Computed values

trigonal RbCdIrCl$_6$ (space group P312, trigonal), neutral F in an interstitial position, periodic cell with 27 atoms
functional: HSE
theoretical largest E$_g$ near the Fermi energy: 2.341 eV
total magnetization of the cell: 1 μ_B
maximum local spin moment: 0.488 μ_B

alpha-K$_2$ZnBr$_4$, neutral vacant Zn site, periodic cell with 28 atoms
functional: r²SCAN
theoretical largest E$_g$ near the Fermi energy: 3.091 eV
theoretical energy gap between occupied and unoccupied states: 0.950 eV

B1 InN, Mg atom occupying an In lattice site, 25% Mg doping
functional: SCAN
theoretical largest E$_g$ near the Fermi energy: 0.634 eV
theoretical energy gap between occupied and unoccupied states: 0.000 eV
experiment: undoped InN (P63mc): band gap 0.7 eV (approximate)

cubic ZrV$_2$O$_7$ (space group Pa$\bar{3}$, cubic)
functional: AM05
theoretical largest E$_g$ near the Fermi energy: 2.526 eV
theoretical energy gap between occupied and unoccupied states: 2.526 eV
experiment: optical gap 2.05 eV (ceramic, 298 K, UV-vis absorption)

monoclinic B$_3$PAsSb (space group Cm, monoclinic), neutral P-on-As antisite defect, periodic cell with 36 atoms
functional: HLE16
theoretical largest E$_g$ near the Fermi energy: 1.225 eV
theoretical energy gap between occupied and unoccupied states: 1.225 eV

Cd2HgSeTe2 (space group Cm), Cl substituting for Se, 1 in 6
functional: HSE
theoretical largest E$_g$ near the Fermi energy: 0.774 eV
theoretical energy gap between occupied and unoccupied states: 0.000 eV

monoclinic BaPd$_2$S$_4$ (space group P2$_1$/m, monoclinic), I atom occupying a S lattice site (next to 1 S), site fraction 1/16
functional: HSE
theoretical largest E$_g$ near the Fermi energy: 0.388 eV
theoretical energy gap between occupied and unoccupied states: 0.000 eV

half-Heusler ZrNiGe (space group F$\bar{4}$3m, cubic), P atom occupying a Ge lattice site, site fraction 1/8
functional: GGA-PBEsol
theoretical largest E$_g$ near the Fermi energy: 0.767 eV
theoretical energy gap between occupied and unoccupied states: 0.000 eV